a Si vacancy near the interface of SiO2 on Si0.75Ge0.25(001) strained to Si, 2.0 Å into the Si0.75Ge0.25 from interface 2, at a site bonded to 4 Si / HSE (remark: one site in one model; one charge is only metastable; a nearby site is lower; a lower state of another sort isn't counted; includes a wider rearrangement of the stack; the carrier is trapped on other atoms nearby; not converged with the cell's size; this method missed its lab check) / (+2/+1) charge transition level above the VBM of Si0.75Ge0.25: -0.13 eV / depth of the (+2/+1) level below the Si0.75Ge0.25 conduction band minimum: 1.04 eV / E(+2/+1) − E_V, with E_V of amorphous SiO2: 4.27 eV / conduction band minimum of amorphous SiO2 minus the (+2/+1) charge transition level: 3.21 eV
threefold-coordinated Si with back bonds to one Ge, one O and one Si near the interface of HfO2/SiO2 on Si-strained Si0.75Ge0.25(001), 0.6 Å into the Si0.75Ge0.25 from interface 1, the upper (001) face of Si0.75Ge0.25 against SiO2 / TASK (remark: one site in one model; the same calculation in HSE06 failed its lab check on Si and SiC) / (+1/0) charge transition level above the VBM of Si0.75Ge0.25: 0.04 eV
interstitial H near the interface of pseudomorphic Si on Si0.75Ge0.25(001), 1.3 Å into the Si from interface 1, bonded to 2 Si at charge +1, bonded to 1 Si at charge -1 / r²SCAN (remark: one site in one model; a metastable level in HSE06; the same calculation in HSE06 missed its lab check) / (+1/0) charge transition level above the VBM of Si0.75Ge0.25: 0.41 eV / (0/-1) charge transition level above the VBM of Si0.75Ge0.25: 0.33 eV